Simulation summary

Task: estimate the HSE06 hybrid DFT result for Hg₂CeF₈ in I4̄2m, #121.
Answer: calculated minimum direct band gap 3.71 eV

Q: What does r2SCAN+U give for Co₂Sr₂O₅ in Cc, #9?
A: The calculated minimum direct band gap is 1.44 eV.